DFT results

When a C atom (bonded to 3 H and Ga; C-Ga 1.99 Å) of intact adsorbed GaMe3 on bare, unpassivated (-111) surface of the monoclinic polymorph of HfO2 (coverage 0.76 per nm²) is calculated with HSE06 ΔSCF on r2SCAN+rVV10 geometries (remark: its lab check passed, but had no case like this), the EB(C 1s) (adsorbate-free surface E_vac = 0, calibrated to one experimental line) is 288.58 eV. We ran HSE06 ΔSCF on r2SCAN+rVV10 geometries on a C atom (in C2F3O2, which has no bond to the surface; bonded to 2 O and C) of reacted CF3COOH (split into C2F3O2 (with no bond to the surface) and H (on N)) on NH2- and NH-covered beta-phase Si3N4(0001) (6.0 and 6.0 per nm², respectively) (coverage 0.67 per nm²) (remark: its lab check passed, but had no case like this; other products may be lower; less sure, as electrons probably drifted into a level that the hole pulls down) and found that its EB(C 1s) (adsorbate-free surface E_vac = 0, calibrated to one experimental line) is 292.61 eV. When a C atom (bonded to 3 H and O; one of 4 alike) of intact adsorbed Hf(OMe)4 on clean TiN(100) (coverage 0.86 per nm²) is calculated with PBEsol ΔSCF on r2SCAN+rVV10 geometries (remark: its lab check passed, but had no case like this), the EB(C 1s) (EF = 0, calibrated to one experimental line) is 287.11 eV. We ran RPBE ΔSCF on r2SCAN+rVV10 geometries on a C atom (bonded to N, and to 3 Cu of the surface) of intact adsorbed CN on bare Cu(111) slab (coverage 1.14 per nm²) (remark: its lab check passed, but had no case like this) and found that its EB(C 1s) (EF = 0, calibrated to one experimental line) is 283.98 eV. When a C atom (bonded to H, 2 C and Ru, and to Ir of the surface) of intact adsorbed RuCp2 on p(2×2)-O/Ir(111) (0.25 ML, fcc hollow) (coverage 0.98 per nm²) is calculated with PBEsol ΔSCF on r2SCAN+rVV10 geometries (remark: its lab check passed, but had no case like this; partly dissociated, with a bond stretched by over 18%), the EB(C 1s) (EF = 0, calibrated to one experimental line) is 285.13 eV. When a C atom (in C3H10NSi; bonded to 3 H and Si; one of 2 alike) of reacted SiMe3(NHSiMe3) (split into C3H10NSi (on Ta) and C3H9Si (on Ta)) on bare cubic TaN(100), distorted (coverage 0.65 per nm²) is calculated with RPBE ΔSCF on r2SCAN+rVV10 geometries (remark: its lab check passed, but had no case like this; the thin slab distorts; the surface is metastable, as it has a lower form; the slab is probably too thin, so it may be 0.4 eV off; other products may be lower; the hole is probably overscreened in this small cell; a charge-transfer final state, so the main line may lie higher), the EB(C 1s) (EF = 0, calibrated to one experimental line) is 285.20 eV. We ran HSE06 ΔSCF on r2SCAN+rVV10 geometries on a C atom (in a molecule with no bond to the surface; bonded to 2 H, C and S) of intact adsorbed EtSH on amorphous SiO2 with 4.1 OH per nm² (coverage 0.69 per nm²) (remark: its lab check passed, but had no case like this; one small patch, and a learned potential made the glass; the surface is metastable, as it has a lower form) and found that its EB(C 1s) (adsorbate-free surface E_vac = 0, calibrated to one experimental line) is 291.08 eV. When a C atom (bonded to H, 2 C and Y; C-C 1.41 Å, C-Y 2.73 Å; one of 6 alike) of gaseous tris(ethylcyclopentadienyl)yttrium (Y(EtCp)3) (isolated molecule) is calculated with RPBE ΔSCF on r2SCAN+rVV10 geometries (remark: its lab check passed, but lacked some of these elements), the binding energy Eb of the carbon 1s level with respect to the vacuum level on a scale anchored to one measured peak is 289.15 eV and the carbon 1s core-electron binding energy shift (ΔCEBE) from C bonded to 4 H in gaseous CH4 is -1.69 eV. When a C atom (bonded to 3 H and O) of intact adsorbed MeOH on clean (001)-oriented C54 TiSi2 surface (coverage 0.64 per nm²) is calculated with RPBE ΔSCF on r2SCAN+rVV10 geometries (remark: its lab check passed, but had no case like this; the thin slab distorts; the surface is metastable, as it has a lower form), the EB(C 1s) (EF = 0, calibrated to one experimental line) is 287.26 eV. We ran r2SCAN ΔSCF on r2SCAN+rVV10 geometries on a C atom (bonded to 3 H and C; one of 9 alike) of gaseous tris(tert-butoxy)(hydroxy)silane (Si(OH)(OtBu)3) (isolated molecule) and found that its binding energy Eb of the carbon 1s level with respect to the vacuum level on a scale anchored to one measured peak is 290.18 eV, its carbon 1s core-electron binding energy shift (ΔCEBE) from C bonded to 4 H in gaseous CH4 is -0.67 eV, its C 1s initial-state shift vs. C bound to 4 H in CH4(g) is 0.11 eV and its core-hole screening part of the C 1s CLS relative to C coordinated to 4 H in an isolated CH4 molecule is -0.78 eV. When a C atom (bonded to O and 2 C; one of 4 alike) of gaseous bis(hexafluoroacetylacetonato)palladium (Pd(hfac)2) (isolated molecule) is calculated with HSE06 ΔSCF on r2SCAN+rVV10 geometries (remark: its lab check passed, but lacked some of these elements), the binding energy Eb of the carbon 1s level with respect to the vacuum level on a scale anchored to one measured peak is 294.10 eV and the carbon 1s core-electron binding energy shift (ΔCEBE) from C bonded to 4 H in gaseous CH4 is 3.26 eV. When a C atom (in CH3; bonded to 3 H, and to Si of the surface) of reacted Pt(MeCp)Me3 (split into C8H13Pt (on Si) and CH3 (on Si)) on bare Si(100), with buckled dimers (p(2×2)) (coverage 0.85 per nm²) is calculated with PBEsol ΔSCF on r2SCAN+rVV10 geometries (remark: its lab check passed, but had no case like this; other products may be lower), the EB(C 1s) (adsorbate-free surface E_vac = 0, calibrated to one experimental line) is 289.06 eV.